Computed values

DFT (PBE) predicts that rutile (titania) (ε_biax = +2.4% in the (110) plane) has a calculated smallest valence-to-conduction band gap at the same k-point of 1.787 eV. Experimentally, unstrained TiO2 (rutile, P42/mnm) has a smallest direct gap of 3.2 eV.